With r2SCAN, we obtain for RbNa2Sc3S6 in Cm (remark: without LO-TO splitting) an ω_max(Γ) of 348 cm⁻¹.
With LDA, we obtain for L12 TiPd3 in Pm-3m (remark: without LO-TO splitting) an ω_max(Γ) of 227 cm⁻¹.
Calculations on Lu3Al in Pm-3m (lattice fixed to that of La3Al) with HSE12s yield a calculated band gap of 0.00 eV.
With rVV10, we obtain for Hf2SnS6 in P-3m1 (at 1 GPa) (remark: without LO-TO splitting) an ω_max(Γ) of 344 cm⁻¹.
Calculations on NiPtAl2 in P4/mmm (+1.6% [001] uniaxial strain) with GAM yield a DOS within ~0.2 eV of E_F of 0.412 states/eV per atom, an average band velocity magnitude at E_F of 6.806 10⁵ m/s, a ΔE vs. the undeformed cell of 0.680 meV atom⁻¹ and a tension-positive uniaxial stress of 0.836 GPa.
Calculations on ordered InAs0.8Sb0.2 in R3m (+0.75% [11-20] uniaxial strain) with PET-MAD-S 1.6 (machine-learned potential) yield a lowest q = 0 optical phonon frequency ν_opt (minus sign if imaginary) of 28.76 cm⁻¹.
With PBEsol, we obtain for Cs2Na2ZrS3Se in P1 a volume of 36.7 Å3/atom.
With optPBE-vdW, we obtain for Ge4C in R3m (+3% (0001) biaxial strain, out-of-plane dimension fixed) a DOS within ~0.2 eV of E_F of 0.111 states/eV per atom.
With HSE06, we obtain for RbLiPtF6 in P312 a calculated band gap of 4.98 eV.
Calculations on NaZrS2 in R-3m with r2SCAN+SOC yield a DOS within ~0.2 eV of E_F of 0.398 states/eV per atom and an average band velocity magnitude at E_F of 5.146 10⁵ m/s.
Calculations on Nb3Rh in P4/mmm with vdW-DF3-opt1 yield a formation energy per atom of -0.24 eV/atom.
Calculations on CoPt8 in I4/mmm with r2SCAN (remark: doubtful: two programs disagree under PBEsol) yield a DOS within ~0.2 eV of E_F of 1.036 states/eV per atom and a largest atomic spin magnetic moment of 2.339 μB.
With r2SCAN, we obtain for ZrNbCSn in P-3m1 an electrical resistivity at 300 K of 23.9 micro-ohm cm.
Calculations on In4Co4BiSb3 in P-43m (-1% [110] uniaxial strain) with PBEsol (remark: without LO-TO splitting) yield an ω_max(Γ) of 202 cm⁻¹.
With PBEsol, we obtain for Ba4SnSiSe8 in Pm a Voigt–Reuss–Hill shear modulus of 12.33 GPa, a Young's modulus E in the Hill approximation of 32.40 GPa, a Hill-averaged Poisson ratio of 0.314, an aggregate compressional wave velocity V_P of 2.971 km s⁻¹ and a transverse acoustic velocity v_T in polycrystalline form of 1.548 km s⁻¹.
With PBEsol+DMFT, we obtain for θ-MnN in I4/mmm (+3% uniaxial strain along [110]) a largest paramagnetic-state d-shell local moment at long times of 3.736 μB and a max. instantaneous d moment of 3.906 μB.